monoclinic HfO2 [No. 14], substitutional technetium impurity at the hafnium site, charge 0, spin 3/2, about C1 symmetry, nucleus: O with 1 Tc at 2.13 Å and 3 Hf at 2.15 to 2.27 Å, 2.13 Å from the atom with the most spin / DD-PBE0 on HSE06 geometries / isotropic ¹⁷O hyperfine coupling a -3.68 MHz / axial ¹⁷O hyperfine coupling b (A∥ = a + 2b) 1.75 MHz / quadrupole coupling eQVzz/h of ¹⁷O -1.87 MHz / net spin on the atom (in its Voronoi cell) 0.058 electrons